Computed values

When Mn3Co5 (Pmm2) (biaxially strained by +1.5% in the (001) plane) is calculated with DFT (PBEsol), the volume per atom is 10.2 Å3/atom. We ran WC on FePt2Ni (P4/mmm) (-0.75% biaxial strain in the (001) plane) and found that its total magnetic moment per atom is 1.19 μB/atom.